[r2SCAN+rVV10] ZnSbN (Cm): electron occupation of the 2p subshell per nitrogen atom = 3.0, EF-referenced center of mass of the occupied N 2p partial DOS = -7.22 eV
[r²SCAN] YbRuB4 (Pbam): electron occupation of the 2p subshell per boron atom = 2.4, EF-referenced center of mass of the occupied B 2p partial DOS = -4.58 eV